DFT results

HISS gives the Fe_Ga–V_N pair in GaN (gallium nitride) (net magnetization 5 μB (q = +1), 4 μB (q = 0)) a mass-weighted lattice relaxation ΔQ between the +1 and 0 charge states of 1.53 amu^½ Å and a maximum atomic displacement between charge states +1 and 0 of 0.10 Å.